DFT results

Compound & Case & Functional & Displacement of the primary knock-on atom from its lattice site at 2.78 fs [Å] & Displacement of the primary knock-on atom from its lattice site at 3.91 fs [Å] & Displacement of the primary knock-on atom from its lattice site at 5.08 fs [Å] & Displacement of the primary knock-on atom from its lattice site at 8.23 fs [Å] & Displacement of the primary knock-on atom from its lattice site at 11.88 fs [Å] & Displacement of the primary knock-on atom from its lattice site at 17.47 fs [Å] \\
\hline
Si3N4 & N recoil, beta-Si3N4, struck atom on no threefold rotation axis, 3 bonds to Si, box of 182 atoms at 0 K, initial kinetic energy 29.7 eV directed along [-0.5 1 -0.5 -0.02], 62° from the vector to a bonded atom, N atom 4.8 Å ahead and 0.0 Å off the recoil line, single simulation & r2SCAN molecular dynamics & 0.55 & 0.76 & 0.97 & 1.48 & 1.98 & 2.22 \\